At the GGA-PBE level, rhombohedral lithium hafnium molybdenum oxide Li2HfMoO6 in R3, #146 (remark: doubtful) shows an electron effective mass of 2.62 m₀.
According to GGA-PBE, trigonal Al3 As2 Sb1 in P3m1, #156 has an electron effective mass of 0.11 m₀.
At the PBE+D3(BJ) level, WMo3S8 in Imm2 (-2% biaxial strain in the (010) plane) (remark: doubtful) shows an electron effective mass of 0.50 m₀.
According to r2SCAN+D3(BJ), tetragonal magnesium tin oxide MgSnO2 in P4/nmm, #129 has an electron effective mass of 0.54 m₀.
According to DFT-LDA, alpha-mercury sulfide (biaxially strained by -3% in the (0001) plane) has an electron effective mass of 0.72 m₀. In the lab, unstrained HgS (sphalerite, F-43m) shows an electron mass of 0.045 m_e.
According to DFT-LDA, trigonal S4 Se4 Sn3 Ti1 in P-3m1, #164 (remark: doubtful: the gap is so narrow that the bands may be inverted) has an electron effective mass of 0.39 m₀.
At the GGA-PBEsol level, monoclinic ordered ZnS0.6Te0.4 in C2, #5 shows an electron effective mass of 0.12 m₀.
According to PBE+D4+SOC, tetragonal ordered Cd0.5Zn0.5Se in P-4m2, #115 has an electron effective mass of 0.07 m₀.
At the optB86b-vdW level, monoclinic ordered Ge0.5Si0.5O2 in P2_1, #4 shows an electron effective mass of 0.58 m₀.
At the GGA-PBEsol level, tetragonal copper zinc hafnium selenide Cu2ZnHfSe4 in I-4, #82 (ε_[001] = +1%, uniaxial) shows an electron effective mass of 0.51 m₀.
At the GGA-PBEsol level, orthorhombic potassium bismuth titanium oxide KBiTi2O6 in Pmm2, #25 shows an electron effective mass of 1.19 m₀.
According to GLLB-SC, rock-salt zinc oxide (biaxially strained by -1.6% in the (001) plane) has an electron effective mass of 0.23 m₀. Measurements on unstrained ZnO (wurtzite, P63mc) find an electron mass of 0.275 m_e (6 K, cyclotron resonance).